{"compound": "Ba4Mn3CmO12", "space_group": "C2/m", "method": "r²SCAN+U", "nearest neighbours (Mn–O) [Å]": 1.86, "nearest neighbours (Cm–O) [Å]": 2.11, "nearest neighbours (Ba–O) [Å]": 2.78}
{"compound": "Na3Cr3TiS8", "space_group": "R-3m", "method": "r²SCAN", "nearest neighbours (Cr–S) [Å]": 2.42, "nearest neighbours (Ti–S) [Å]": 2.45, "nearest neighbours (Na–S) [Å]": 2.83}
{"compound": "Co3CdN", "space_group": "Pm-3m", "method": "r²SCAN", "nearest neighbours (Co–N) [Å]": 1.91, "nearest neighbours (Co–Cd) [Å]": 2.70}
{"compound": "NaTlPuCl6", "space_group": "P-31c", "method": "r²SCAN+U", "nearest neighbours (Pu–Cl) [Å]": 2.61, "nearest neighbours (Na–Cl) [Å]": 2.80, "nearest neighbours (Tl–Cl) [Å]": 3.20}
{"compound": "IrGaB", "space_group": "Cmcm", "method": "r²SCAN", "nearest neighbours (B–B) [Å]": 2.03, "nearest neighbours (Ir–B) [Å]": 2.14, "nearest neighbours (Ir–Ga) [Å]": 2.73}
{"compound": "Y3Mg4Ag4", "space_group": "Immm", "method": "r²SCAN", "nearest neighbours (Mg–Ag) [Å]": 2.73, "nearest neighbours (Y–Ag) [Å]": 3.05}
{"compound": "Ba3IrO6", "space_group": "Fm-3m", "method": "r²SCAN", "nearest neighbours (Ir–O) [Å]": 1.92, "nearest neighbours (Ba–O) [Å]": 2.48}
{"compound": "Cs3MnH5", "space_group": "I4/mcm", "method": "r²SCAN", "nearest neighbours (Mn–H) [Å]": 1.77, "nearest neighbours (Cs–H) [Å]": 3.06}
{"compound": "Am2ClF6", "space_group": "C2/m", "method": "r²SCAN", "nearest neighbours (Am–F) [Å]": 2.27, "nearest neighbours (Am–Cl) [Å]": 2.71}
{"compound": "Y6CoAu2", "space_group": "P21/c", "method": "r²SCAN", "nearest neighbours (Y–Co) [Å]": 2.62, "nearest neighbours (Y–Au) [Å]": 2.93}
{"compound": "C12H16Cl2MnN2O3", "space_group": "P-1", "method": "r²SCAN+rVV10", "nearest neighbours (H–O) [Å]": 0.98, "nearest neighbours (H–C) [Å]": 1.08, "nearest neighbours (N–C) [Å]": 1.34, "nearest neighbours (H–Cl) [Å]": 2.01, "nearest neighbours (N–Mn) [Å]": 2.20, "nearest neighbours (Mn–Cl) [Å]": 2.48}
{"compound": "La2Ni4AgSn3", "space_group": "P-4m2", "method": "r²SCAN", "nearest neighbours (Ni–Sn) [Å]": 2.50, "nearest neighbours (Ni–Ag) [Å]": 2.58, "nearest neighbours (La–Ni) [Å]": 3.33}
{"compound": "Gd2O2ICl", "space_group": "P4mm", "method": "r²SCAN+rVV10", "nearest neighbours (Gd–O) [Å]": 2.26, "nearest neighbours (Gd–Cl) [Å]": 3.07, "nearest neighbours (Gd–I) [Å]": 3.36}
{"compound": "Na2MnCl6", "space_group": "R-3", "method": "r²SCAN+U+rVV10", "nearest neighbours (Mn–Cl) [Å]": 2.30, "nearest neighbours (Na–Cl) [Å]": 2.76}
{"compound": "Na2W4O13", "space_group": "P-1", "method": "r²SCAN", "nearest neighbours (W–O) [Å]": 1.74, "nearest neighbours (Na–O) [Å]": 2.35}
{"compound": "MnAuPaO6", "space_group": "P42nm", "method": "r²SCAN+U", "nearest neighbours (Mn–O) [Å]": 1.82, "nearest neighbours (Au–O) [Å]": 2.02, "nearest neighbours (Pa–O) [Å]": 2.10}
{"compound": "CaLaTiO4", "space_group": "Aem2", "method": "r²SCAN+U", "nearest neighbours (Ti–O) [Å]": 1.98, "nearest neighbours (La–O) [Å]": 2.26, "nearest neighbours (Ca–O) [Å]": 2.28}
{"compound": "NH4Li(H2PO4)2", "space_group": "P21/c", "method": "r²SCAN+rVV10", "nearest neighbours (O–H) [Å]": 0.99, "nearest neighbours (N–H) [Å]": 1.02, "nearest neighbours (P–O) [Å]": 1.51, "nearest neighbours (Li–O) [Å]": 1.91}
{"compound": "K3CrW2O9", "space_group": "P-3m1", "method": "r²SCAN+U", "nearest neighbours (W–O) [Å]": 1.86, "nearest neighbours (Cr–O) [Å]": 2.00, "nearest neighbours (K–O) [Å]": 2.76}
{"compound": "K2CdPdO4", "space_group": "P2/m", "method": "r²SCAN", "nearest neighbours (Pd–O) [Å]": 2.06, "nearest neighbours (Cd–O) [Å]": 2.27, "nearest neighbours (K–O) [Å]": 2.59}
{"compound": "La2Zn", "space_group": "P4/mmm", "method": "r²SCAN", "nearest neighbours (La–Zn) [Å]": 3.22, "nearest neighbours (La–La) [Å]": 3.65}
{"compound": "BaPdSn6", "space_group": "P4/mmm", "method": "r²SCAN", "nearest neighbours (Pd–Sn) [Å]": 2.87, "nearest neighbours (Sn–Sn) [Å]": 3.07, "nearest neighbours (Ba–Sn) [Å]": 3.74}
{"compound": "Bi4B6O15", "space_group": "C2/c", "method": "r²SCAN", "nearest neighbours (B–O) [Å]": 1.43, "nearest neighbours (Bi–O) [Å]": 2.21}
{"compound": "C14H20CoCuN4O12", "space_group": "P-1", "method": "r²SCAN+rVV10", "nearest neighbours (H–O) [Å]": 0.98, "nearest neighbours (N–H) [Å]": 1.02, "nearest neighbours (H–C) [Å]": 1.09, "nearest neighbours (C–O) [Å]": 1.24, "nearest neighbours (N–Cu) [Å]": 2.01, "nearest neighbours (Co–O) [Å]": 2.02}